The (110) surface of Ca2LaCu (P4mm) (10.2 Å film) was studied in HISS+SOC, where its density of electronic states g(E) within roughly 0.2 eV on either side of the Fermi level equals 0.834 states/eV per atom.

The (100) surface of Mg5Sb (Cmmm) (4.4 Å film) was studied in r²SCAN+D3(BJ), where its surface energy σ equals 0.81 J m-2.